{"compound": "NbWO4", "space_group": "I-4m2", "method": "optB86b-vdW", "average DOS within approximately ±0.2 eV of the Fermi level [states/eV per atom]": 0.247}
{"compound": "Al₃Ir", "space_group": "No. 221", "system": "(111) slab, 6.7 Å thin film", "method": "GGA-PBEsol", "remark": "doubtful: the k-mesh, or the interpolation on it, may be too coarse", "average DOS within approximately ±0.2 eV of the Fermi level [states/eV per atom]": 0.416}
{"compound": "Al₃CuNiIr", "space_group": "No. 99", "system": "(110) slab, 6.3 Å thin film", "method": "BLYP", "average DOS within approximately ±0.2 eV of the Fermi level [states/eV per atom]": 0.540}
{"compound": "Sn₂CuAu", "space_group": "No. 164", "system": "(11-20) slab, 8.6 Å thin film", "method": "GGA-PBEsol", "average DOS within approximately ±0.2 eV of the Fermi level [states/eV per atom]": 0.473}
{"compound": "half-Heusler AgMgSb", "system": "(110) slab, 4.6 Å thin film", "method": "GGA-PBEsol", "average DOS within approximately ±0.2 eV of the Fermi level [states/eV per atom]": 0.106}
{"compound": "InAu", "space_group": "No. 123", "system": "(110) slab, 13.0 Å thin film", "method": "GGA-PBEsol", "remark": "doubtful", "average DOS within approximately ±0.2 eV of the Fermi level [states/eV per atom]": 0.300}
{"compound": "V₂B₃", "space_group": "No. 63", "method": "GGA-PBE", "average DOS within approximately ±0.2 eV of the Fermi level [states/eV per atom]": 0.404}
{"compound": "Pt₂Si", "space_group": "No. 139", "method": "DFT-LDA", "average DOS within approximately ±0.2 eV of the Fermi level [states/eV per atom]": 0.249, "average electron speed at the Fermi level [10⁵ m/s]": 10.59}
{"compound": "ZrTiGe2", "space_group": "P-6m2", "system": "(11-20) surface, 4.0 Å film", "method": "GGA-PBEsol", "average DOS within approximately ±0.2 eV of the Fermi level [states/eV per atom]": 1.061}
{"compound": "NiRuSi₄", "space_group": "No. 12", "system": "(100) slab, 18.6 Å thin film", "method": "GGA-PBE", "average DOS within approximately ±0.2 eV of the Fermi level [states/eV per atom]": 0.313}
{"compound": "Ni₂PtFe", "space_group": "No. 47", "method": "r2SCAN meta-GGA", "average DOS within approximately ±0.2 eV of the Fermi level [states/eV per atom]": 0.773, "average electron speed at the Fermi level [10⁵ m/s]": 3.403, "DOS spin polarization near EF [%]": -58.41, "largest local magnetic moment (spin contribution) [Bohr magnetons]": 3.136}
{"compound": "ZnNiS₄", "space_group": "No. 14", "system": "(010) slab, 11.4 Å thin film", "method": "GGA-PBEsol", "average DOS within approximately ±0.2 eV of the Fermi level [states/eV per atom]": 0.460}